Computed values

SCAN+rVV10 gives MgNi4Ga3 (space group R-3m) (at 4 GPa) a DOS within ~0.2 eV of EF of 0.430 states/eV per atom. AM05 gives stannite Cu2CdSnTe4 an atomic volume of 30.4 Å3/atom. HSE06 gives Cu4FeSi2S7 (space group C2) (remark: not the ground state) a magnetization M of 0.29 μB per atom. PBEsol predicts that Ba2MgAs2 (space group Cmc21) has an atomic volume of 31.6 Å3/atom. PBEsol gives Pt3Ni5 (space group I-4m2) (remark: without LO-TO splitting) a maximum zone-center phonon frequency (no LO-TO splitting) of 258 cm⁻¹. PET-OMAD-S (machine-learned potential) predicts that Rh3Zn2Bi (space group P-3m1) has a lowest q = 0 optical phonon frequency ν_opt (minus sign if imaginary) of 102.3 cm⁻¹. r²SCAN predicts that Cu2TlAlSe4 (space group Aem2) has a DOS within ~0.4 eV of EF of 0.159 states/eV per atom and an energy difference ΔE with respect to the I-42m ordered configuration of 31.07 meV/atom. r²SCAN gives Mn3Ni (space group Pm-3n) a heat of formation of 0.41 eV atom⁻¹. LDA gives Nb2CrMn3Ir6 (space group C2/m) (remark: doubtful) a DOS within ~0.4 eV of EF of 0.796 states/eV per atom, a spin polarisation in the vicinity of the Fermi level of -19.62 % and a highest spin moment of any atom of 1.868 μ_B. r²SCAN predicts that triclinic Ag2Mo2O7 (-2% biaxial strain in the (100) plane) has an electron effective mass m* of 2.62 mₑ. PET-OMat-S (machine-learned potential) predicts that ordered InSb0.2As0.8 (space group I4/mmm) (remark: without LO-TO splitting) has a maximum zone-center phonon frequency (no LO-TO splitting) of 153 cm⁻¹. SevenNet-0 (machine-learned potential) gives Cu2HgTiS2Se2 (space group Fmm2) a heat of formation of -0.52 eV atom⁻¹. OFR2 gives Al2W2O7 (space group C2/m) (at 10 GPa) a DOS within ~0.4 eV of EF of 0.083 states/eV per atom. PBEsol predicts that Sr5Bi2OS (space group P4/mmm) (remark: doubtful) has a one-third of the trace of the high-frequency dielectric tensor of 10.15 and a n_avg (long-wavelength limit, mean over directions) of 3.186. PBEsol gives Ca2PdZn2 (space group Immm) a DOS within ~0.2 eV of EF of 0.579 states/eV per atom. MACE-MPA-0 (machine-learned potential) gives VMnFeMg (space group F-43m) a K0 of 115 GPa. HSEsol predicts that ordered Ta0.5Nb0.5Pd2 (space group Cmmm) (+1% biaxial strain in the (001) plane) has a DOS within ~0.2 eV of EF of 0.347 states/eV per atom, a strain energy of 4.399 meV/atom and a ⟨σ∥⟩ (tension positive) of 4.530 GPa. r²SCAN gives Ca4FeNi2C5 (space group C2/m) (+3% biaxial strain in the (001) plane, other dimensions held) (remark: not the ground state) a magnetization M of 0.22 μB per atom. As measured, CdS (wurtzite, P63mc) has a hole mass of 0.8 m_e. PBEsol gives CdS (space group P63mc) a mh* (harmonic average over directions) of 0.320 mₑ. r²SCAN+D3(BJ) gives AgNCO (space group P21/m) (at 1.5 GPa) (remark: doubtful) a mh* (harmonic average over directions) of 1.557 mₑ. HSE06 predicts that AgFeSnSe4 (space group Imma) has a heat of formation of -0.28 eV atom⁻¹. HSE06 gives Nb2Re2STe7 (space group P3m1) a calculated electronic band gap of 0.00 eV. r²SCAN predicts that CoAg3C6N6 (space group P-31m) has an electron effective mass m* of 1.36 mₑ. LDA predicts that Ta3Ag (space group Cmmm) (at 8 GPa) has a DOS within ~0.2 eV of EF of 0.696 states/eV per atom and an average electron speed at the Fermi level of 4.516 10⁵ m/s.